First-principles data

| Compound | System | Method | Remark | Incorporation energy relative to the isolated gas species (negative if bound) [eV] |
|---|---|---|---|---|
| As$_{2}$Se$_{3}$ (amorphous) | one H2 molecule, most favorable site in one cell, center to nearest glass atom 3.15 Å before insertion, shortest contact after insertion 3.14 Å for H–As | rev-vdW-DF2 on r2SCAN+rVV10 geometries | not checked against measurements; a learned potential made the glass | -0.11 |